[r²SCAN] PdAg2Zn6 [P-62m]: number of 4d electrons per palladium atom in filled states = 9.6, DOS-weighted average of E − EF over occupied Pd 4d states = -3.43 eV, number of 4d electrons per silver atom in filled states = 9.9, DOS-weighted average of E − EF over occupied Ag 4d states = -5.53 eV, number of 3d electrons per zinc atom in filled states = 10, DOS-weighted average of E − EF over occupied Zn 3d states = -7.73 eV
[r²SCAN] Gd2GeO5 [Pnma]: number of 5d electrons per gadolinium atom in filled states = 1.1, centre of gravity of the occupied Gd 5d states with respect to the top of the valence band = -2.53 eV, number of 4f electrons per gadolinium atom in filled states = 7.1, centre of gravity of the occupied Gd 4f states with respect to the top of the valence band = -2.21 eV, number of 4s electrons per germanium atom in filled states = 0.6, centre of gravity of the occupied Ge 4s states with respect to the top of the valence band = -7.15 eV
[r²SCAN] Pd5FeP [P4/mmm]: number of 3d electrons per iron atom in filled states = 6.3, DOS-weighted average of E − EF over occupied Fe 3d states = -4.12 eV, number of 4d electrons per palladium atom in filled states = 9.2, DOS-weighted average of E − EF over occupied Pd 4d states = -3.31 eV, number of 3p electrons per phosphorus atom in filled states = 3.5, DOS-weighted average of E − EF over occupied P 3p states = -5.46 eV
[r²SCAN] AuNi3Y2Si4 [P-4m2]: number of 3p electrons per silicon atom in filled states = 3.0, DOS-weighted average of E − EF over occupied Si 3p states = -3.77 eV
[r²SCAN] In3Pt12Rh [P4/mmm]: number of 5p electrons per indium atom in filled states = 2.1, DOS-weighted average of E − EF over occupied In 5p states = -4.83 eV
[r²SCAN] YRuIn2 [Cmcm]: number of 4d electrons per yttrium atom in filled states = 2.0, DOS-weighted average of E − EF over occupied Y 4d states = -2.40 eV, number of 4d electrons per ruthenium atom in filled states = 7.6, DOS-weighted average of E − EF over occupied Ru 4d states = -1.72 eV, number of 5s electrons per indium atom in filled states = 1.1, DOS-weighted average of E − EF over occupied In 5s states = -6.04 eV
[r²SCAN] FeNdGe2 [P-1]: number of 5d electrons per neodymium atom in filled states = 2.3, DOS-weighted average of E − EF over occupied Nd 5d states = -2.57 eV, number of 3d electrons per iron atom in filled states = 6.9, DOS-weighted average of E − EF over occupied Fe 3d states = -2.35 eV, number of 4s electrons per germanium atom in filled states = 1.4, DOS-weighted average of E − EF over occupied Ge 4s states = -9.02 eV
[r²SCAN] Ga2CoLa8 [C2/m]: number of 4s electrons per gallium atom in filled states = 1.2, DOS-weighted average of E − EF over occupied Ga 4s states = -5.86 eV, number of 4p electrons per gallium atom in filled states = 2.1, DOS-weighted average of E − EF over occupied Ga 4p states = -1.37 eV
[r²SCAN+rVV10] Tl4IBr3 [Cmmm]: number of 6s electrons per thallium atom in filled states = 2.0, centre of gravity of the occupied Tl 6s states with respect to the top of the valence band = -4.10 eV, number of 6p electrons per thallium atom in filled states = 0.8, number of 5p electrons per iodine atom in filled states = 5.2, centre of gravity of the occupied I 5p states with respect to the top of the valence band = -1.76 eV, number of 4p electrons per bromine atom in filled states = 5.4
[r²SCAN+rVV10] AsTe2 [Pnma]: number of 4s electrons per arsenic atom in filled states = 1.9, DOS-weighted average of E − EF over occupied As 4s states = -10.75 eV, number of 4p electrons per arsenic atom in filled states = 3.1, DOS-weighted average of E − EF over occupied As 4p states = -3.88 eV, number of 5s electrons per tellurium atom in filled states = 1.9, DOS-weighted average of E − EF over occupied Te 5s states = -11.28 eV
[r²SCAN+U] TlRa2Cu2CmO7 [Pmm2]: number of electrons in occupied 6d states per curium atom = 1.2, centroid of the occupied Cm 6d PDOS (VBM set to zero) = -3.90 eV, number of electrons in occupied 5f states per curium atom = 7.1, centroid of the occupied Cm 5f PDOS (VBM set to zero) = -1.30 eV, number of 2p electrons per oxygen atom in filled states = 5.1, centre of gravity of the occupied O 2p states with respect to the top of the valence band = -2.63 eV
[r²SCAN] CaGe [Cmcm]: number of 4s electrons per germanium atom in filled states = 1.6, DOS-weighted average of E − EF over occupied Ge 4s states = -8.73 eV, number of 4p electrons per germanium atom in filled states = 3.6, DOS-weighted average of E − EF over occupied Ge 4p states = -2.66 eV